crystal & space group & method & remark & result \\
\hline
CaLaO₂(O₂) & Cm & r²SCAN+rVV10 & the magnetic order is undecided & largest atomic moment 0.33 μB; magnetisation 0.13 T; lead of parallel spins over the best other order 0.0 meV per magnetic atom \\
Tc₃Co & P6₃/mmc & r²SCAN & - & density 11.13 g/cm³; energy above competing phases -1 meV/atom; cohesive energy 5.87 eV/atom; states at Fermi level 0.78 per eV per atom \\